Computed values

| Compound | System | Method | Remark | Isotropic HFCC (17O) of the atom with the largest spin population, charge state 0 [MHz] |
|---|---|---|---|---|
| O dangling bond (backed by one Si) with added F near the interface of SiO2 on the polar faces of 4H-SiC | 3.3 Å from interface 1 on the amorphous SiO2 side, Si-face (0001) 4H-SiC/SiO2 interface | HSE06 | one site in one model; the passivant doesn't stay bonded at the defect; the defect moves or rebonds away from this site; its depth differs with its charge; this method missed its lab check | -17.9 |